Computed values

Within r2SCAN, the (112) surface plane of TiMo₂Si (P4₂/mmc, #131) is found to have a surface energy of 2.45 J/m2. Within r2SCAN+rVV10, the (110) surface plane of AgHg₆AlTe₈ (P4̄2m, #111) is found to have a surface energy of 0.30 J/m2. Within r2SCAN, the (0001) surface plane of Co₇H (R3̄m, #166) is found to have a surface energy of 1.11 J/m2. Within r2SCAN, the (112̄) surface plane of Nb₂V₄O₉ (Cc, #9) (remark: may be polar) is found to have a surface energy of 1.47 J/m2. Within r2SCAN, the (10-11) surface of Al4TiO8 (R-3m) (remark: may be polar) is found to have a surface energy of 2.04 J/m2. The (0001) surface of LiBeP (P63/mmc) was studied in r2SCAN, where its surface energy equals 0.50 J/m2. The (110) surface plane of Li₄Hg₂O₃ (C2/m, #12) was studied in r2SCAN, where its surface energy equals 0.40 J/m2. The (201) surface of Mn4Ga3Ge (P4/mmm) was studied in r2SCAN, where its surface energy equals 0.99 J/m2. Within r2SCAN+rVV10, the (011̄5) surface plane of Cs₃TlI₄ (R3̄m, #166) is found to have a surface energy of 0.16 J/m2. The (201̄) surface plane of Ba₂Sb₂Te₅ (P2₁/c, #14) was studied in r2SCAN, where its surface energy equals 0.26 J/m2. Within r2SCAN, the (001) surface plane of K₂Cu₂TiTe₄ (P4₂/mcm, #132) (remark: may be polar) is found to have a surface energy of 0.64 J/m2. The (211) surface of AgAs3 (I-42d) was studied in r2SCAN+rVV10, where its surface energy equals 0.49 J/m2.